HfZr3Se8 (space group R-3m), neutral Hf_Zr, 24-atom cell, from the pure elements / SOGGA (remark: doubtful: it includes the strain energy of another functional's geometry) / E_f: 0.0 eV
AuSb2F12 (space group P-1), neutral F vacancy (site 4 of 6), 30-atom cell, from the pure elements / r²SCAN+D3(BJ) (remark: doubtful: it includes the strain energy of another functional's geometry) / E_f: 2.7 eV